formula; system; functional; remark; result
H3PO4-assisted Ge-Si hydrolysis step in aqueous etching of SiGe (modeled by the GeH3-SiH3 cluster); 3 further explicit waters, etchant at 1 mol/L, direct path with no adduct; LC-ωPBE-D3(BJ)/SMD//B3LYP-D4; "this method missed its lab check; ωB97M-V's barriers for Ge and SiGe are far above those from measured etch rates"; "overall free-energy barrier ΔG‡ (25 °C, largest climb from the reactants or any earlier minimum) 198.1 kJ mol⁻¹; log10 of the Eyring rate constant per bond (s⁻¹) at 25 °C and 1 M etchant -21.9"
H3PO4-assisted Ge-Si hydrolysis step in aqueous etching of SiGe (modeled by the GeH2(OH)-SiH3 cluster); 3 further explicit waters, etchant at 1 mol/L, an alternative to the lowest path found, direct path with no adduct; PBE0-D3(BJ)/SMD//B3LYP-D4; "this method missed its lab check; ωB97M-V's barriers for Ge and SiGe are far above those from measured etch rates"; overall free-energy barrier ΔG‡ (25 °C, largest climb from the reactants or any earlier minimum) 171.8 kJ mol⁻¹
aqueous oxidation of the Ge-Ge bond of Ge(OGeH3)3-GeH3 (a cluster model of germanium under its native oxide) by peracetic acid; 3 further explicit waters, etchant at 1 mol/L, multistep oxidation; PBE0-D3(BJ)/SMD//B3LYP-D4; "this method missed its lab check; B3LYP-D4 and ωB97M-V disagree, so the saddle may be misplaced; ωB97M-V's barriers for Ge and SiGe are far above those from measured etch rates"; "overall free-energy barrier ΔG‡ (25 °C, largest climb from the reactants or any earlier minimum) 91.8 kJ mol⁻¹; log10 of the Eyring rate constant per bond (s⁻¹) at 25 °C and 1 M etchant -3.3"
the aqueous cleavage of the Si-Si bond of Si(OH)3-Si(SiH3)3 (a cluster model of silicon) by F⁻; 3 further explicit waters, etchant at 1 mol/L, associative path; PBE0-D3(BJ)/SMD//B3LYP-D4; this method missed its lab check; "overall free-energy barrier ΔG‡ (25 °C, largest climb from the reactants or any earlier minimum) 47.3 kJ mol⁻¹; log10 of the Eyring rate constant per bond (s⁻¹) at 25 °C and 1 M etchant 4.5"
aqueous-phase scission of the zirconium–oxygen bond in Zr(OH)3-OZr(OH)3 (a molecular model for ZrO2) by the HF2⁻ ion; 1 further explicit water, etchant at 1 mol/L, a path on which the metal first binds the new group; ωB97M-V/C-PCM//B3LYP-D4; "this method missed its lab check; the metal has fewer neighbors than in many solids, so may react far more easily than its film; the metal may hold too few waters; with so few waters the barrier may be far off; ωB97M-V's barriers on metals are below measured ones; forms with a further bridge, which can be much lower, were left out"; "overall free-energy barrier ΔG‡ (25 °C, largest climb from the reactants or any earlier minimum) 69.7 kJ mol⁻¹; log10 of the Eyring rate constant per bond (s⁻¹) at 25 °C and 1 M etchant 0.6"
H2O2/F⁻ oxidation of the Ge-Ge bond in GeH(GeH3)2-GeH3, a cluster model of germanium, in water; 3 further explicit waters, etchant at 1 mol/L, its parts already together, one-step oxidation; r²SCAN-D4/SMD//B3LYP-D4; "this method missed its lab check; ωB97M-V's barriers for Ge and SiGe are far above those from measured etch rates"; "overall free-energy barrier ΔG‡ (25 °C, largest climb from the reactants or any earlier minimum) 122.8 kJ mol⁻¹; log10 of the reaction rate per bond in 1/s from the Eyring equation at 25 °C with the preassociated etchant complex at 1 M -8.7"
cleavage of the Ge-H bond of GeH2(SiH3)-H (a cluster model of SiGe) by HF2⁻ with NH4⁺ in aqueous solution; 3 further explicit waters, etchant at 1 mol/L, its parts already together, direct path with no adduct; ωB97M-V/SMD//B3LYP-D4; "this method missed its lab check; ωB97M-V's barriers for Ge and SiGe are far above those from measured etch rates"; "overall free-energy barrier ΔG‡ (25 °C, largest climb from the reactants or any earlier minimum) 131.4 kJ mol⁻¹; log10 of the reaction rate per bond in 1/s from the Eyring equation at 25 °C with the preassociated etchant complex at 1 M -10.2"
aqueous cleavage of the Si-Si bond of SiF-Si at a corner of a ten-atom cage cut from silicon and capped with H, as on a (111) face (a cluster model of silicon) by water (helped by H3PO4); 3 further explicit waters, etchant at 1 mol/L, associative path; ωB97M-V/C-PCM//B3LYP-D4; this method missed its lab check; "overall free-energy barrier ΔG‡ (25 °C, largest climb from the reactants or any earlier minimum) 110.5 kJ mol⁻¹; log10 of the Eyring rate constant per bond (s⁻¹) at 25 °C and 1 M etchant -6.6"